compound & space group & method & result \\
\hline
NbVNi & Imma & r2SCAN & plasma frequency ω$_p$ 3.23 eV; √⟨v_F²⟩ 2.28 ×10⁵ m/s; electrical resistivity times electron MFP 11.6 ×10⁻¹⁶ Ω m²; min. plasma freq. 2.80 eV; ħω_p (max) 3.59 eV; figure of merit ρλ along the optimal transport axis 10.0 ×10⁻¹⁶ Ω m² \\
Ca2MgTaO6 & P21/c & r2SCAN & plasma frequency ω$_p$ 0.62 eV; √⟨v_F²⟩ 0.61 ×10⁵ m/s; electrical resistivity times electron MFP 87.4 ×10⁻¹⁶ Ω m²; min. plasma freq. 0.54 eV; ħω_p (max) 0.70 eV; figure of merit ρλ along the optimal transport axis 70.9 ×10⁻¹⁶ Ω m² \\
Zn$_3$Au$_{13}$ & P4mm, tetragonal & r2SCAN & plasma frequency ω$_p$ 6.38 eV; √⟨v_F²⟩ 10.3 ×10⁵ m/s; electrical resistivity times electron MFP 13.0 ×10⁻¹⁶ Ω m²; min. plasma freq. 5.59 eV; ħω_p (max) 6.75 eV; figure of merit ρλ along the optimal transport axis 11.7 ×10⁻¹⁶ Ω m² \\
Co$_4$NbTi$_5$ & P4/mmm, tetragonal & r2SCAN & plasma frequency ω$_p$ 3.64 eV; √⟨v_F²⟩ 3.39 ×10⁵ m/s; electrical resistivity times electron MFP 13.6 ×10⁻¹⁶ Ω m²; min. plasma freq. 2.79 eV; ħω_p (max) 4.00 eV; figure of merit ρλ along the optimal transport axis 11.4 ×10⁻¹⁶ Ω m² \\
Fe$_2$La$_2$O$_7$ & Fd$\bar{3}$m, cubic & r2SCAN+U & plasma frequency ω$_p$ 2.16 eV; √⟨v_F²⟩ 3.71 ×10⁵ m/s; electrical resistivity times electron MFP 41.3 ×10⁻¹⁶ Ω m²; charge-current spin polarization P$_j$ 100 % \\
AuSb$_2$ & Pa$\bar{3}$, cubic & r2SCAN & plasma frequency ω$_p$ 4.88 eV; √⟨v_F²⟩ 7.75 ×10⁵ m/s; electrical resistivity times electron MFP 16.8 ×10⁻¹⁶ Ω m² \\
Zr$_7$Mg$_2$ & P$\bar{3}$1m, trigonal & r2SCAN & plasma frequency ω$_p$ 2.39 eV; √⟨v_F²⟩ 2.47 ×10⁵ m/s; electrical resistivity times electron MFP 23.4 ×10⁻¹⁶ Ω m²; min. plasma freq. 1.73 eV; ħω_p (max) 2.66 eV; figure of merit ρλ along the optimal transport axis 19.6 ×10⁻¹⁶ Ω m² \\
PdAu2Ga4 & C2/m & r2SCAN & plasma frequency ω$_p$ 5.78 eV; √⟨v_F²⟩ 9.27 ×10⁵ m/s; electrical resistivity times electron MFP 14.3 ×10⁻¹⁶ Ω m²; min. plasma freq. 4.80 eV; ħω_p (max) 6.65 eV; figure of merit ρλ along the optimal transport axis 11.4 ×10⁻¹⁶ Ω m² \\
TiVB & Cmcm & r2SCAN & plasma frequency ω$_p$ 2.79 eV; √⟨v_F²⟩ 2.11 ×10⁵ m/s; electrical resistivity times electron MFP 14.9 ×10⁻¹⁶ Ω m²; min. plasma freq. 2.46 eV; ħω_p (max) 3.11 eV; figure of merit ρλ along the optimal transport axis 12.4 ×10⁻¹⁶ Ω m² \\
Y6Pd5Cu & Cmmm & r2SCAN & plasma frequency ω$_p$ 5.35 eV; √⟨v_F²⟩ 6.18 ×10⁵ m/s; electrical resistivity times electron MFP 11.0 ×10⁻¹⁶ Ω m²; min. plasma freq. 5.22 eV; ħω_p (max) 5.45 eV; figure of merit ρλ along the optimal transport axis 10.7 ×10⁻¹⁶ Ω m² \\
TiPd2Au2 & P21/m & r2SCAN & plasma frequency ω$_p$ 3.26 eV; √⟨v_F²⟩ 3.38 ×10⁵ m/s; electrical resistivity times electron MFP 16.7 ×10⁻¹⁶ Ω m²; min. plasma freq. 2.70 eV; ħω_p (max) 3.96 eV; figure of merit ρλ along the optimal transport axis 12.0 ×10⁻¹⁶ Ω m² \\
Rh$_3$CoHf$_4$ & I4/mmm, tetragonal & r2SCAN & plasma frequency ω$_p$ 4.16 eV; √⟨v_F²⟩ 3.92 ×10⁵ m/s; electrical resistivity times electron MFP 12.5 ×10⁻¹⁶ Ω m²; min. plasma freq. 3.68 eV; ħω_p (max) 4.39 eV; figure of merit ρλ along the optimal transport axis 11.9 ×10⁻¹⁶ Ω m² \\
Ru$_4$ZrSc$_3$ & R$\bar{3}$m, rhombohedral & r2SCAN & plasma frequency ω$_p$ 6.17 eV; √⟨v_F²⟩ 6.58 ×10⁵ m/s; electrical resistivity times electron MFP 9.13 ×10⁻¹⁶ Ω m²; min. plasma freq. 6.15 eV; ħω_p (max) 6.18 eV; figure of merit ρλ along the optimal transport axis 9.12 ×10⁻¹⁶ Ω m² \\
Cu$_2$Pd$_2$Mg & C2/m, monoclinic & r2SCAN & plasma frequency ω$_p$ 6.53 eV; √⟨v_F²⟩ 8.08 ×10⁵ m/s; electrical resistivity times electron MFP 9.74 ×10⁻¹⁶ Ω m²; min. plasma freq. 6.42 eV; ħω_p (max) 6.65 eV; figure of merit ρλ along the optimal transport axis 9.08 ×10⁻¹⁶ Ω m² \\
IrLa$_2$SrBa & P4/mmm, tetragonal & r2SCAN & plasma frequency ω$_p$ 2.50 eV; √⟨v_F²⟩ 3.46 ×10⁵ m/s; electrical resistivity times electron MFP 28.8 ×10⁻¹⁶ Ω m²; min. plasma freq. 2.29 eV; ħω_p (max) 2.60 eV; figure of merit ρλ along the optimal transport axis 27.3 ×10⁻¹⁶ Ω m² \\
Zn$_3$Au$_2$Ca$_2$ & C2/m, monoclinic & r2SCAN & plasma frequency ω$_p$ 4.95 eV; √⟨v_F²⟩ 6.72 ×10⁵ m/s; electrical resistivity times electron MFP 14.9 ×10⁻¹⁶ Ω m²; min. plasma freq. 3.33 eV; ħω_p (max) 5.71 eV; figure of merit ρλ along the optimal transport axis 11.6 ×10⁻¹⁶ Ω m² \\